DFT results

Task: estimate the r2SCAN+rVV10//rev-vdW-DF2 result for the surface reaction CC(O)CHCO_ads → OCCHCO_ads + C$_{ads}$ over Ru(10$\bar{1}$1) (remark: the same calculation in rev-vdW-DF2 missed its lab check).
Answer: activation energy (E$_a$) relative to the adsorbed reactant state 1.00 eV

Q: What does RPBE//rev-vdW-DF2 give for the reaction Ir(MeCp)* → Ir(cyclo[C(CH2)CHCHCHCH])* + H* on Ir(111) (remark: the barrier may be too low, as DFT didn't follow the whole path)?
A: The activation energy (E$_a$) relative to the adsorbed reactant state is 1.10 eV.

Task: estimate the rev-vdW-DF2 result for the decomposition of surface-bound Al(CH$_3$)F$_2$ to surface-bound Al(CH$_3$)F and fluorine adatom on Mo(321) (remark: this method missed its lab check).
Answer: activation energy (E$_a$) relative to the adsorbed reactant state 0.28 eV and transition-state level on the energy profile, with the gas-phase reactant as zero -2.11 eV

Q: What does optB88-vdW//rev-vdW-DF2 give for the decomposition of surface-bound CHC(O)CHC(C)O to surface-bound CC(O)CHC(C)O and hydrogen adatom on Rh(211) (remark: the same calculation in rev-vdW-DF2 missed its lab check)?
A: The activation energy (E$_a$) relative to the adsorbed reactant state is 0.62 eV.

Task: estimate the rev-vdW-DF2 result for the reaction W((CH3)3CN)(N(CH3)2)* → W((CH3)3CN)* + N(CH3)2* on W(110) (remark: this method missed its lab check).
Answer: activation energy (E$_a$) relative to the adsorbed reactant state 1.25 eV

Task: estimate the rev-vdW-DF2 result for the reaction MoCp(NH)* → MoCpN* + H* on Mo/N-terminated β-Mo2N(001) (remark: this method missed its lab check).
Answer: activation energy (E$_a$) relative to the adsorbed reactant state 1.23 eV

Q: What does rev-vdW-DF2 give for the reaction Pt(acac)* → Pt(CH3C(O)CHC(CH2)O)* + H* on Pt(111) (acac: acetylacetonate) (remark: this method missed its lab check)?
A: The activation energy (E$_a$) relative to the adsorbed reactant state is 0.79 eV.

Q: What does r2SCAN+rVV10//rev-vdW-DF2 give for Ti(NH$_3$)F$_4$(a) → Ti(NH$_3$)F$_3$(a) + F(a) on TiN(100)-N/Ti (remark: the same calculation in rev-vdW-DF2 missed its lab check)?
A: The activation energy (E$_a$) relative to the adsorbed reactant state is 1.60 eV.

Task: estimate the rev-vdW-DF2 result for the dissociation of adsorbed HBr into adsorbed Br and H on Al-terminated Al$_3$Ti(110) (remark: this method missed its lab check).
Answer: activation energy (E$_a$) relative to the adsorbed reactant state 0.05 eV and transition-state level on the energy profile, with the gas-phase reactant as zero -0.23 eV